First-principles data

amorphous SiO2 with 4.1 OH per nm², band of the Si-H stretch of SiH3 bonded to O (the higher in wavenumber of 2 such; 2 modes per cell) at the reacting site after the step O-H* + SiH3(NiPr2) → O-SiH3* + HNiPr2, 1.5 nm² cell
functional: r2SCAN+rVV10
remark: such values missed their lab check in r2SCAN+rVV10; one small patch, and a learned potential made the glass; the product may have lower forms
harmonic wavenumber (intensity-weighted mean): 2255 cm-1
anharmonic wavenumber (Morse estimate): 2180 cm-1
harmonic wavenumber with D in place of H: 1622 cm-1

otherwise H-covered Ge(110), band of the bend of GeH bonded to three Ge (4 modes per cell) at the reacting site after the step SiH2Cl2(g) → SiHCl2* + H* (at two bonded surface atoms (bare Ge and bare Ge)), 1.4 nm² cell
functional: r2SCAN+rVV10
remark: the product may have lower forms
harmonic wavenumber (intensity-weighted mean): 569 cm-1
harmonic wavenumber with D in place of H: 406 cm-1

Si(100)-(2×1)-H phase with all dimers doubly occupied as H–Si–Si–H, band of the symmetric C-H stretch of CH3 bonded to N (3 modes per cell) at the reacting site after the step Si-H* + Hf(NEtMe)4 → Si-Hf(NEtMe)3* + HNEtMe, 1.2 nm² surface cell
functional: DFT (PBEsol)
remark: the product may have lower forms
harmonic wavenumber (intensity-weighted mean): 2869 cm-1

α-Al₂O₃(0001) (hydroxylated, bridging OH: 15.3 nm⁻²), band of the bend of OH bonded to two Al (the highest in wavenumber of 3 such; one mode per cell) at the reacting site after the step O-H* + SiMe3Cl → O-SiMe3* + HCl, 1.4 nm² surface cell
functional: HSE06-D3(BJ)
remark: such values missed their lab check in r2SCAN+rVV10; the product may have lower forms
harmonic wavenumber: 1054 cm-1

Si₃N₄ (amorphous, surface NH₂: 4.3 nm⁻², surface NH: 4.3 nm⁻²), band of the bend of NH bonded to two Si (the 3rd highest in wavenumber of 3 such; one mode per cell), 1.2 nm² surface cell
functional: DFT (PBEsol)
remark: such values missed their lab check in r2SCAN+rVV10; one small patch, and a learned potential made the glass
harmonic wavenumber: 950 cm-1

ferroelectric orthorhombic HfO₂, H at an interstitial site, charge +1, C1 symmetry, local vibrational mode: the highest of 3, mainly a stretch of O-H
functional: HSE06 at r2SCAN's lattice
harmonic wavenumber: 3640 cm-1

wurtzite GaN (P63mc), Li on Ga's site next to interstitial Li, charge -1, Cs symmetry, local vibrational mode: the 2nd highest of 9 found about its light atoms, mainly a stretch of N-Li
functional: HSE06 at r2SCAN's lattice
remark: further local modes may be missing; may lie within the host's longitudinal optical band
harmonic wavenumber: 774 cm-1

4H-SiC (P63mc), C on Si's site next to interstitial H, 4H polytype, charge -1, Cs symmetry, local vibrational mode: the highest of 3, mainly a stretch of C-H
functional: RPBE at r2SCAN's lattice
remark: rough, as the stretch pulls hard on its neighbours
harmonic wavenumber: 2444 cm-1

hydroxylated bixbyite In2O3(111), with 3.4 bridging OH per nm², band of the O-H stretch of OH bonded to two In (one mode per cell) at the reacting site before the step O-H* + HfCl4 → O-HfCl3* + HCl, 1.8 nm² cell
functional: DFT (PBEsol)
remark: such values missed their lab check in r2SCAN+rVV10
harmonic wavenumber: 3702 cm-1

beta-Ga₂O₃ (C2/m), Hf atom occupying a Ga lattice site paired with a N atom occupying an O lattice site, charge 0, at a 4-fold site of O and a 6-fold site of Ga, C1 symmetry, local vibrational mode: the only one, mainly a stretch of Ga-N
functional: r2SCAN meta-GGA
remark: its lab check passed, but had no case like this; may lie within the host's longitudinal optical band
harmonic wavenumber: 841 cm-1
harmonic wavenumber (¹⁵N in place of ¹⁴N at the defect's N): 823 cm-1
harmonic wavenumber (¹⁸O in place of ¹⁶O at a nearby O): 837 cm-1